Simulation summary

formula	case	method	ionisation energy [eV]
ZnH2O2	sheet	r²SCAN	4.03